With PBEsol on r²SCAN+rVV10 geometries, we obtain for rutile TiO2 with 2 Al for Ti and 1 Mo for Ti in 8 formula units (lowest arrangement found, stress-free, space group Imm2, the ideal rutile cell's axes a ≤ b) (remark: not checked against measurements) a mean Z*aa(Ti) of 5.23 e, an average Z*bb(Ti) of 5.23 e, a mean Born effective charge Z*cc of Ti of 6.57 e, a mean Z*aa(Al) of 3.43 e, an average Z*bb(Al) of 3.43 e and a mean Born effective charge Z*cc of Al of 4.04 e.
Calculations on anatase TiO2 ((001) film at +0.5% biaxial strain, space group I41/amd, the ideal anatase cell's axes a ≤ b) with PBEsol on r²SCAN+rVV10 geometries (remark: not checked against measurements) yield a mean Z*aa(Ti) of 6.55 e, an average Z*bb(Ti) of 6.55 e, a mean Born effective charge Z*cc of Ti of 5.77 e, a mean Z*aa(O) of -3.27 e, an average Z*bb(O) of -3.27 e and a mean Born effective charge Z*cc of O of -2.89 e.
With PBEsol on r²SCAN+rVV10 geometries, we obtain for anatase TiO2:Be (1 Be replacing Ti, 1 O vacancy, 16-formula-unit cell) (most stable configuration found, fully relaxed cell, P1 symmetry, ideal anatase axes with a ≤ b) (remark: not checked against measurements) a mean Z*aa(Ti) of 6.28 e, an average Z*bb(Ti) of 6.13 e, a mean Born effective charge Z*cc of Ti of 5.45 e, a mean Z*aa(Be) of 2.66 e, an average Z*bb(Be) of 1.74 e and a mean Born effective charge Z*cc of Be of 2.25 e.
Calculations on a superlattice of alternating rutile TiO2 and SnO2 layers in the (101) orientation (layer thicknesses of 2 and 1 cation planes, stress-free P21/c structure, axes labeled as in ideal rutile) with PBEsol on r²SCAN+rVV10 geometries (remark: not checked against measurements; the rutile cell can't hold a distortion that may lower it) yield a mean Z*aa(Ti) of 5.50 e, an average Z*bb(Ti) of 5.64 e, a mean Born effective charge Z*cc of Ti of 6.43 e, a mean Z*aa(Sn) of 4.48 e, an average Z*bb(Sn) of 4.45 e and a mean Born effective charge Z*cc of Sn of 5.59 e.
Calculations on rutile TiO2 with 1 Al for Ti and 1 Ta for Ti in 8 formula units (lowest arrangement found, (101) film clamped to the lattice of RuO2, space group P1, the ideal rutile cell's axes) with PBEsol on r²SCAN+rVV10 geometries (remark: not checked against measurements; for one orientation of the dopants) yield a mean Z*aa(Ti) of 6.21 e, an average Z*bb(Ti) of 5.93 e, a mean Born effective charge Z*cc of Ti of 6.93 e, a mean Z*aa(Al) of 3.66 e, an average Z*bb(Al) of 3.55 e and a mean Born effective charge Z*cc of Al of 4.19 e.
With PBEsol on r²SCAN+rVV10 geometries, we obtain for a superlattice of alternating rutile TiO2 and HfO2 layers in the (110) orientation (repeated bilayers of 3 and 1 cation planes, free of stress, Pm symmetry, axes follow the ideal rutile cell, labeled so that a ≤ b) (remark: not checked against measurements; the rutile cell can't hold a distortion that may lower it) a mean Z*aa(Ti) of 5.40 e, an average Z*bb(Ti) of 5.40 e, a mean Born effective charge Z*cc of Ti of 7.20 e, a mean Z*aa(Hf) of 6.17 e, an average Z*bb(Hf) of 6.17 e and a mean Born effective charge Z*cc of Hf of 6.15 e.
Calculations on rutile TiO2 ((100) film clamped to the lattice of RhO2, space group Pnn2, the ideal rutile cell's axes) with PBEsol on r²SCAN+rVV10 geometries (remark: not checked against measurements) yield a mean Z*aa(Ti) of 6.46 e, an average Z*bb(Ti) of 6.26 e, a mean Born effective charge Z*cc of Ti of 6.85 e, a mean Z*aa(O) of -3.23 e, an average Z*bb(O) of -3.13 e and a mean Born effective charge Z*cc of O of -3.43 e.
Calculations on a superlattice of alternating rutile TiO2 and GeO2 layers in the (101) orientation (layer thicknesses of 2 and 1 cation planes, stress-free P21/c structure, axes labeled as in ideal rutile) with PBEsol on r²SCAN+rVV10 geometries (remark: not checked against measurements) yield a mean Z*aa(Ti) of 5.52 e, an average Z*bb(Ti) of 5.81 e, a mean Born effective charge Z*cc of Ti of 6.48 e, a mean Z*aa(Ge) of 4.54 e, an average Z*bb(Ge) of 4.50 e and a mean Born effective charge Z*cc of Ge of 5.60 e.
Calculations on rutile TiO2 with 2 Sc for Ti and 2 interstitial Li in 8 formula units (lowest arrangement found, stress-free, space group C2, the ideal rutile cell's axes a ≤ b) with PBEsol on r²SCAN+rVV10 geometries (remark: not checked against measurements) yield a mean Z*aa(Ti) of 5.20 e, an average Z*bb(Ti) of 5.55 e, a mean Born effective charge Z*cc of Ti of 6.40 e, a mean Z*aa(Sc) of 4.17 e, an average Z*bb(Sc) of 4.16 e and a mean Born effective charge Z*cc of Sc of 5.03 e.
Calculations on anatase TiO2 with 1 Ti replaced by Sn in a supercell of 8 formula units ((001) film at +2% biaxial strain, space group P2, the ideal anatase cell's axes a ≤ b) with PBEsol on r²SCAN+rVV10 geometries (remark: not checked against measurements) yield a mean Z*aa(Ti) of 6.26 e, an average Z*bb(Ti) of 6.26 e, a mean Born effective charge Z*cc of Ti of 5.68 e, a mean Z*aa(Sn) of 4.80 e, an average Z*bb(Sn) of 4.80 e and a mean Born effective charge Z*cc of Sn of 4.74 e.
Calculations on rutile TiO2 with 1 Y for Ti and 1 Ta for Ti in 16 formula units (lowest arrangement found, stress-free, space group Cm, the ideal rutile cell's axes a ≤ b) with PBEsol on r²SCAN+rVV10 geometries (remark: not checked against measurements; the rutile cell can't hold a distortion that may lower it) yield a mean Z*aa(Ti) of 6.14 e, an average Z*bb(Ti) of 6.14 e, a mean Born effective charge Z*cc of Ti of 7.35 e, a mean Z*aa(Y) of 4.43 e, an average Z*bb(Y) of 4.43 e and a mean Born effective charge Z*cc of Y of 4.95 e.
With PBEsol on r²SCAN+rVV10 geometries, we obtain for Ba-doped Sr2TiO4 (Ruddlesden-Popper phase, 1 Sr replaced per 4 formula units) (P4mm space group, no applied stress, a ≤ b in the frame of the ideal RP cell) (remark: not checked against measurements) a mean Z*aa(Ti) of 6.99 e, an average Z*bb(Ti) of 6.99 e, a mean Born effective charge Z*cc of Ti of 5.14 e, a mean Z*aa(O) of -2.96 e, an average Z*bb(O) of -2.96 e and a mean Born effective charge Z*cc of O of -2.65 e.
With PBEsol on r²SCAN+rVV10 geometries, we obtain for TiO2 in the rutile structure with Er on 2 of the Ti sites and 1 O site left vacant in 16 formula units (most stable configuration found, cell and ions fully relaxed, P1 symmetry, ideal rutile axes (a ≤ b)) (remark: not checked against measurements; the rutile cell can't hold a distortion that may lower it) a mean Z*aa(Ti) of 5.64 e, an average Z*bb(Ti) of 5.60 e, a mean Born effective charge Z*cc of Ti of 6.69 e, a mean Z*aa(Er) of 4.13 e, an average Z*bb(Er) of 4.16 e and a mean Born effective charge Z*cc of Er of 4.88 e.
Calculations on a (110) superlattice of perovskite SrTiO3 and BaTiO3 (2 and 2 cation planes in turn, stress-free, space group Pc, pseudocubic axes a ≤ b) with PBEsol on r²SCAN+rVV10 geometries (remark: not checked against measurements) yield a mean Z*aa(Ti) of 6.60 e, an average Z*bb(Ti) of 6.60 e, a mean Born effective charge Z*cc of Ti of 6.80 e, a mean Z*aa(O) of -3.09 e, an average Z*bb(O) of -3.09 e and a mean Born effective charge Z*cc of O of -3.16 e.
Calculations on a rutile cell of 16 TiO2 formula units with 1 Ti replaced with Sc and 1 H inserted interstitially (most stable configuration found, cell and ions fully relaxed, P1 symmetry, ideal rutile axes (a ≤ b)) with PBEsol on r²SCAN+rVV10 geometries (remark: not checked against measurements; the rutile cell can't hold a distortion that may lower it) yield a mean Z*aa(Ti) of 5.98 e, an average Z*bb(Ti) of 6.09 e, a mean Born effective charge Z*cc of Ti of 7.37 e, a mean Z*aa(Sc) of 4.49 e, an average Z*bb(Sc) of 4.62 e and a mean Born effective charge Z*cc of Sc of 4.97 e.
Calculations on a superlattice of alternating rutile TiO2 and GeO2 layers in the (100) orientation (2 and 2 cation planes in turn, stress-free, space group Pmn21, the ideal rutile cell's axes) with PBEsol on r²SCAN+rVV10 geometries (remark: not checked against measurements) yield a mean Z*aa(Ti) of 4.75 e, an average Z*bb(Ti) of 5.28 e, a mean Born effective charge Z*cc of Ti of 7.66 e, a mean Z*aa(Ge) of 5.10 e, an average Z*bb(Ge) of 4.62 e and a mean Born effective charge Z*cc of Ge of 4.45 e.